ωB97M-V without VV10//ωB97X-D3(BJ) run on gaseous WCl5(OtBu), name: (tert-butoxo)pentachlorotungsten finished: dipole moment = 5.79 D
rev-vdW-DF2 run on gaseous W(C5H5)(allyl)(CO)2, from the crystal with space group P21/c, 8 formula units per primitive cell, hypothetical packing copied from the Cr analogue, an ordered model of a disordered crystal finished: dipole moment = 5.24 D, mean W-C bond length = 2.260 Å
ωB97X-D3(BJ) run on gaseous Hf(N(CH3)2)(CH3O)3 finished: dipole moment = 0.34 D
rev-vdW-DF2 run on gaseous In(C8H13O3)3 (C8H13O3 has SMILES CC([O-])=CC(=O)OC(C)(C)C), from the P21/c crystal, 4 f.u. per primitive cell, hypothetical, assumed isostructural with the Fe analogue finished: dipole moment = 4.11 D, mean In-O bond length = 2.160 Å
ωB97M-V without VV10//ωB97X-D3(BJ) run on gaseous NbF4(NHtBu), name: (tert-butylamido)tetrafluoroniobium finished: dipole moment = 3.80 D
ωB97X-D3(BJ) run on gaseous Ir(SiClF2)(CO)3 finished: dipole moment = 4.12 D
rev-vdW-DF2 run on gaseous Ga2(C12H27O4Si)2(Me)4 (C12H27O4Si has SMILES CC(C)(C)O[Si]([O-])(OC(C)(C)C)OC(C)(C)C), from the crystal with space group Pnn2, 2 formula units per primitive cell, hypothetical packing copied from the Al analogue finished: dipole moment = 1.24 D, mean Ga-O bond length = 2.009 Å, mean Ga-C bond length = 1.967 Å
ωB97X-V run on gaseous MoO(CH3O)(acac)2(OH), acac: acetylacetonate finished: dipole moment = 5.29 D
ωB97X-D3(BJ) run on gaseous SiH(N(CH3)2)(OCH3)2 finished: dipole moment = 1.06 D
ωB97X-D3(BJ) run on gaseous IrH(PF3)4 finished: dipole moment = 0.54 D
rev-vdW-DF2 run on gaseous Y(C10H10F7O2)3(bipy) (C10H10F7O2 has SMILES CC(C)(C)C(=O)C=C([O-])C(F)(F)C(F)(F)C(F)(F)F), from the crystal with space group P21/c, 4 formula units per primitive cell, hypothetical packing copied from the Dy analogue finished: dipole moment = 9.08 D, mean Y-O bond length = 2.315 Å, mean Y-N bond length = 2.539 Å
ωB97X-D3(BJ) run on gaseous MoH(OSi(CH3)(OSiH3)2)(CO)5 finished: dipole moment = 1.63 D
ωB97X-D3(BJ) run on gaseous WH3Cl3 finished: dipole moment = 0.54 D
ωB97X-D3(BJ) run on gaseous Rh(C2H5)(hfac)I(CO)2, hfac: hexafluoroacetylacetonate finished: dipole moment = 4.60 D
ωB97X-D3(BJ) run on gaseous MoH(OSi(NH2)3)(CO)5 finished: dipole moment = 1.58 D
rev-vdW-DF2 run on gaseous C9H20BN (SMILES [BH3-][N+]12CCCCC1CCCC2), from the crystal with space group Pnma, 4 formula units per primitive cell finished: dipole moment = 4.48 D, lowest harmonic wavenumber = 122 cm-1, mean B-N bond length = 1.652 Å